First-principles data

Calculations on Pd2B (I4/mcm, no. 140) (fixed Co2B cell) with HSE06 yield a density of states N(E) averaged over approximately E_F ± 0.4 eV of 0.244 states/eV per atom, a modulus of rigidity (Hill average) of 165.6 GPa, an E_VRH of 465.6 GPa, an elastic stiffness constant C11 of 1111 GPa, an elastic stiffness constant C12 of 789.0 GPa and an elastic stiffness constant C13 of 637.2 GPa.
With RPA@r2SCAN, we obtain for PbO2 (Fm-3m, no. 225) an enthalpy of formation of -0.84 eV per atom. Experimentally, PbO2 (tetragonal, P42/mnm) has a formation enthalpy of -276.6 kJ/mol, or -0.9556 eV/atom (293 K).